DFT results

Calculations on rhombohedral AlMnH$_6$ (space group R$\bar{3}$, #148) with HSE03 (remark: doubtful: it relaxed to a cell whose proportions differ from the given one's by over 8%) yield a total magnetic moment per atom of 0.50 μB per atom.

Calculations on monoclinic SnSi$_6$C (space group Pm, #6) (biaxially strained by -2.25% in the (100) plane) with r2SCAN yield a maximum first-shell bond length around tin of 2.569 Å and an ε$_{zz}$ (z normal to the (100) plane) of 0.720 %.

Calculations on AlIn3Se4 (space group Pm-3m) (on the lattice of AlIn3Te4) with HSE06 yield a calculated energy gap of 0.00 eV.

With PBEsol, we obtain for LaPtGa3 (space group Fmm2) a near-Fermi-level density of states (DOS, window half-width ≈ 0.4 eV) of 0.453 states/eV per atom.

With rev-vdW-DF2, we obtain for HgSnSe (space group Cmme) a volume per atom of 27.2 Å³/atom.

With r2SCAN, we obtain for tetragonal Zr$_2$YN$_3$ (space group I4/mmm, #139) a ρλ figure of merit for c-axis transport of 14.68 10⁻¹⁶ Ω m².

With LDA, we obtain for orthorhombic ordered In$_{0.5}$Al$_{0.5}$BP$_2$ (space group Pmm2, #25) a calculated energy gap of 0.36 eV.

With PBEsol+DMFT, we obtain for orthorhombic NbVP$_2$ (space group Pmc2$_1$, #26) (keeping the VWP$_2$ lattice) a largest long-lived d-shell local moment in the paramagnetic state of 0.192 Bohr magnetons, a max. instantaneous d moment of 1.845 Bohr magnetons and a quasiparticle mass enhancement of 1.192.

With PBEsol, we obtain for tetragonal AgMgBa (space group P4/nmm, #129) a near-Fermi-level density of states (DOS, window half-width ≈ 0.4 eV) of 0.780 states/eV per atom and a highest Gamma-point phonon wavenumber of the calculated cell of 215.0 cm-1.

Calculations on orthorhombic Ba$_3$SSe$_2$ (space group Immm, #71) with HSE06 yield a calculated energy gap of 2.92 eV.

With MACE-MPA-0 (machine-learned potential), we obtain for rhombohedral ordered ZrAs$_{0.5}$P$_{0.5}$ (space group R3m, #160) a c$_{44}$ of 104.0 GPa, a ν$_H$ of 0.228, a longitudinal wave speed c$_L$ in a polycrystal of 6.216 km s⁻¹, a transverse sound velocity v$_t$ of the polycrystalline aggregate of 3.692 km s⁻¹ and a Debye temperature from elastic wave velocities of 452.7 K.

With r2SCAN-L, we obtain for orthorhombic RhAsTe (space group Pmn2$_1$, #31) a volume per atom of 20.9 Å³/atom.